{"formula": "Ba2MgFe2B2P4O18", "sg": "P1", "xc": "r2SCAN+U", "electron mass (at 4° from a) [m_e]": 7.5, "electron mass (at 3° from c) [m_e]": 22}
{"formula": "Bi2GeO5", "sg": "C2/c", "xc": "r2SCAN", "electron mass (along b) [m_e]": 0.62, "electron mass (at 4° from the normal to the ab plane) [m_e]": 0.87, "electron mass (at 4° from a) [m_e]": 0.98}